Simulation summary

Compound; Case; Theory; Remark; Result
freestanding (011̄2)-oriented α-Ga₂O₃ (corundum structure, R3̄c) film 8 cation layers thick; Miller indices referred to a 5.0 × 5.0 × 13.4 Å cell, 1 H₂O adsorbed per 27 Å² surface cell on each side; r2SCAN+rVV10; not checked against measurements; "mean Bader charge of the cations in cation layer 1, counted inward from the surface and averaged over the two faces 1.95 e; mean Bader charge of the cations in cation layer 2, counted inward from the surface and averaged over the two faces 1.96 e; mean Bader charge of the cations in cation layer 3, counted inward from the surface and averaged over the two faces 1.98 e; mean Bader charge of the cations in cation layer 4, counted inward from the surface and averaged over the two faces 1.98 e"
a free-standing (100) film of 6 cation layers cut from antipolar orthorhombic (Pbca) Hf0.5Zr0.5O2; indexed on a 10.0 × 5.2 × 5.1 Å cell, Hf and Zr in alternate planes, at -1.5% biaxial strain, bare; r2SCAN+rVV10; not checked against measurements; "average net cation charge from Bader analysis in cation layer 1, counted from the termination with the higher vacuum level 2.60 e; average net cation charge from Bader analysis in cation layer 2, counted from the termination with the higher vacuum level 2.65 e; average net cation charge from Bader analysis in cation layer 3, counted from the termination with the higher vacuum level 2.66 e; average net cation charge from Bader analysis in cation layer 4, counted from the termination with the higher vacuum level 2.67 e; average net cation charge from Bader analysis in cation layer 5, counted from the termination with the higher vacuum level 2.66 e; average net cation charge from Bader analysis in cation layer 6, counted from the termination with the higher vacuum level 2.58 e"
free-standing (101) slab of tetragonal (P42/nmc) HfO₂ with 6 cation layers; Miller indices referred to a 3.6 × 3.6 × 5.2 Å cell, 2 H₂O adsorbed per 45 Å² surface cell on each side; r2SCAN+rVV10; "not checked against measurements; sensitive to the arrangement of H"; "average net cation charge from Bader analysis in cation layer 1, counted from the termination with the higher vacuum level 2.66 e; average net cation charge from Bader analysis in cation layer 2, counted from the termination with the higher vacuum level 2.67 e; average net cation charge from Bader analysis in cation layer 3, counted from the termination with the higher vacuum level 2.67 e; average net cation charge from Bader analysis in cation layer 4, counted from the termination with the higher vacuum level 2.67 e; average net cation charge from Bader analysis in cation layer 5, counted from the termination with the higher vacuum level 2.67 e; average net cation charge from Bader analysis in cation layer 6, counted from the termination with the higher vacuum level 2.66 e"
substrate-free ZrO₂ film 8 cation layers thick, cut parallel to the (011) plane of the non-polar Pbcn crystal; Miller indices referred to a 5.0 × 5.6 × 5.2 Å cell, 3 H₂O adsorbed per 38 Å² surface cell on each side; r2SCAN+rVV10; "not checked against measurements; the Pbcn crystal isn't quite a minimum; sensitive to the arrangement of H"; "average net cation charge from Bader analysis in cation layer 1, counted from the termination with the higher vacuum level 2.70 e; average net cation charge from Bader analysis in cation layer 2, counted from the termination with the higher vacuum level 2.69 e; average net cation charge from Bader analysis in cation layer 3, counted from the termination with the higher vacuum level 2.68 e; average net cation charge from Bader analysis in cation layer 4, counted from the termination with the higher vacuum level 2.69 e; average net cation charge from Bader analysis in cation layer 5, counted from the termination with the higher vacuum level 2.69 e; average net cation charge from Bader analysis in cation layer 6, counted from the termination with the higher vacuum level 2.68 e"
substrate-free film of 4 cation layers cut parallel to (0001) from a wurtzite-type GaN crystal (P63mc); 2×2 cell, with 1 × (N³⁻ added on the positive face and N³⁻ taken off on the negative face) per 35 Å² cell; r2SCAN+rVV10; not checked against measurements; "layer-averaged cation Bader charge (cation layer 1, numbered from the positive face of the polarisation) 1.55 e; layer-averaged cation Bader charge (cation layer 2, numbered from the positive face of the polarisation) 1.61 e; layer-averaged cation Bader charge (cation layer 3, numbered from the positive face of the polarisation) 1.62 e; layer-averaged cation Bader charge (cation layer 4, numbered from the positive face of the polarisation) 1.48 e"
free-standing rock-salt (Fm-3m) MgO(110) slab with 10 cation layers; 2×2 slab model with a 50 Å² cross section, 1 NH₃ added to each of its two faces; r2SCAN+rVV10; not checked against measurements; "mean Bader charge of the cations in cation layer 1, counted inward from the surface and averaged over the two faces 1.65 e; mean Bader charge of the cations in cation layer 2, counted inward from the surface and averaged over the two faces 1.66 e; mean Bader charge of the cations in cation layer 3, counted inward from the surface and averaged over the two faces 1.67 e; mean Bader charge of the cations in cation layer 4, counted inward from the surface and averaged over the two faces 1.67 e; mean Bader charge of the cations in cation layer 5, counted inward from the surface and averaged over the two faces 1.67 e"
free-standing TiO₂(001) (α-PbO₂-type parent phase, Pbcn, No. 60, thickness of 5 cation layers); indices in the a, b, c = 4.5, 5.5, 4.9 Å setting, adsorbate-free; r2SCAN+rVV10; not checked against measurements; "mean Bader charge of the cations in cation layer 1, counted inward from the surface and averaged over the two faces 2.29 e; mean Bader charge of the cations in cation layer 2, counted inward from the surface and averaged over the two faces 2.35 e; mean Bader charge of the cations in cation layer 3, counted inward from the surface and averaged over the two faces 2.34 e"